{"compound": "TaMoC2", "space_group": "P4/mmm", "method": "WC", "density of states within about 0.2 eV of the Fermi level [states/eV per atom]": 0.469, "mean Fermi velocity [10⁵ m/s]": 6.768}
{"compound": "Li2TaNbO6", "space_group": "R3", "system": "+1.2% (0001) biaxial strain", "method": "DFT (PBE)", "remark": "doubtful", "electron effective mass [m_e]": 3.01}
{"compound": "In3GaN4", "space_group": "Pm", "system": "-1% biaxial strain in the (001) plane", "method": "DFT (PBEsol)", "volume [Å³/atom]": 14}
{"compound": "MgHf2O5", "space_group": "Cmcm", "system": "external pressure of 5 GPa", "method": "HSE06@PBE", "calculated smallest direct gap [eV]": 6.649}